CdGaSbTe (R3m), +2.25% biaxial strain in the (0001) plane; HSE06; calculated minimum direct band gap: 0.316 eV; strain energy: 8.995 meV per atom; mean in-plane stress σ_∥ (positive = tensile): 2.076 GPa